Calculated properties

In-Ga-O in the amorphous phase (In:Ga at. ratio 2:1), O atom (bonded to 2 In and 2 Ga; 3.95 Å from the defect) at interstitial H (charge +1; as a hydroxyl; nearest metals In at 2.4 Å, In at 2.4 Å, In at 2.7 Å, Ga at 2.7 Å and Ga at 2.9 Å) by r2SCAN (remark: such values missed their lab check; a learned potential made the glass) -> ¹⁷O quadrupolar coupling constant C_Q 3.03 MHz, η (EFG) 0.36
α-cristobalite SiO2(101) with 4.9 single silanols per nm², loss peak (mostly the O-H stretch of OH bonded to Si) in the infrared difference spectrum (after less before, reacting groups only, field normal to the surface, 20 cm-1 line width) of the step O-SiMe3* + SiH(NMe2)3 → O-SiH(NMe2)2* + SiMe3(NMe2) (earlier: SiMe3(NMe2) binds at O-H and loses NMe2 as HNMe2), 1.6 nm² cell by r²SCAN+rVV10 (remark: not checked against measurements; the product may have lower forms) -> IR intensity loss per cell (equivalent single line of the same peak height) 29 km/mol
H at the Σ5 (210)[001] symmetric tilt grain boundary in bcc W, interstitial, 1.11 solute atoms per nm² by LAK + Landauer transport (remark: the same calculation in r2SCAN missed its lab check on pure metals' clean boundaries; may not be converged) -> ΔRA relative to the clean boundary 0 fΩ m², resistance–area product (RA) 1.59 fΩ m², average probability of electron reflection 54.2 %, conductance per area from the Landauer formula 0.3416 ×10¹⁵ S/m²
anti-aligned MgBr2 bilayer with a lateral offset midway between those of AbC AcB and AbC BaC stacking, stacking listed bottom to top, anions in uppercase by r²SCAN+rVV10 (remark: not checked against measurements) -> relative energy ΔE (reference: AbC AcB stacking) 10.78 meV per unit cell, perpendicular distance between facing atomic planes of neighbouring layers 3.412 Å